Simulation summary

rev-vdW-DF2 predicts that subsurface interstitial H under the Mo(111) surface (the most weakly bound atom of an adsorbed layer of 9.7 H atoms/nm² (5 per cell), with the others left on the surface, most stable site up to 2.15 Å deep) has a maximal host-lattice displacement u_max produced jointly by all H atoms in the cell of 0.21 Å and an energy cost of the host-lattice distortion caused by all H atoms in the cell together of 0.48 eV.
rev-vdW-DF2 gives the saddle point for S migration into the Si-terminated (110) surface of Mo3Si (S coverage 1.5 atoms/nm², between the most stable subsurface sites at depths of up to 2.15 Å and 2.15–4.3 Å) a greatest distance moved by a host atom of 0.72 Å and an energy cost of distorting the host lattice of 4.43 eV.
rev-vdW-DF2 gives atomic O adsorbed on stepped Ir(211) (most favorable site of the most weakly adsorbed atom at a surface coverage of 5.5 O atoms per nm² (4 per supercell), the rest left on the surface) a maximal host-lattice displacement u_max produced jointly by all O atoms in the cell of 0.16 Å and an energy cost of the host-lattice distortion caused by all O atoms in the cell together of 0.55 eV.
rev-vdW-DF2 gives the transition state for diffusion of O into the TiN(100) surface (the most weakly bound atom of an adsorbed layer of 5.6 O atoms/nm² (4 per cell), with the others left on the surface, between its most stable site up to 2.15 Å deep and that 2.15 to 4.3 Å deep) (remark: the saddle leads to a state with a displaced host atom) a maximal host-lattice displacement u_max produced jointly by all O atoms in the cell of 2.79 Å and an energy cost of the host-lattice distortion caused by all O atoms in the cell together of 15.27 eV.
rev-vdW-DF2 predicts that the transition state for diffusion of O into the N-terminated ε-TaN(10-11) surface (O coverage 1.2 atoms/nm², between the most stable subsurface sites at depths of up to 2.15 Å and 2.15–4.3 Å) (remark: the saddle leads to a state with a displaced host atom) has a greatest distance moved by a host atom of 1.86 Å and an energy cost of distorting the host lattice of 2.80 eV.
rev-vdW-DF2 gives interstitial N in the subsurface of Al-terminated Al3Ti(110) (4 N adatoms per cell (5.7 nm⁻²), the most weakly bound one moved to its preferred site between 2.15 and 5 Å deep while the rest remain adsorbed) a maximal host-lattice displacement u_max produced jointly by all N atoms in the cell of 0.63 Å and an energy cost of the host-lattice distortion caused by all N atoms in the cell together of 1.85 eV.
rev-vdW-DF2 predicts that the transition state for diffusion of B into the Cu(110) surface (1.8 B atoms/nm², between its most stable site on the surface and that up to 2.15 Å deep) (remark: the saddle leads to a state with a displaced host atom) has a greatest distance moved by a host atom of 1.01 Å and an energy cost of distorting the host lattice of 0.75 eV.
rev-vdW-DF2 predicts that the saddle point for N migration into the Al-terminated (110) surface of Al3Ta (N coverage 1.4 atoms/nm², between the most stable subsurface sites at depths of up to 2.15 Å and 2.15–5 Å) has a greatest distance moved by a host atom of 0.35 Å and an energy cost of distorting the host lattice of 1.04 eV.